Compound & Space group & Functional & L* (CIELAB colour) & Redness (a*) & CIELAB b* & CIELAB chroma C* \\
\hline
La₃Ag₂Al & No. 123 & r2SCAN & 79 & 1 & 3 & 4 \\
La2MgIn & Pmmm & r2SCAN & 82 & -1 & 5 & 5 \\